| Compound | Space group | System | Method | Net spin moment of the cell [μB] | Largest spin moment on one atom [μB] |
|---|---|---|---|---|---|
| BaV3O8 | P21/m | F substituting for O (site 3 of 6), 1 in 32 | GGA-PBEsol | 3 | 0.565 |